- AlGaHgTeSe3 (P1): vdW-DF-cx (remark: doubtful: it includes the strain energy of another functional's geometry) enthalpy of mixing ΔH_mix from the I-4 end members HgGaAlTe4 and HgGaAlSe4 7.561 meV atom⁻¹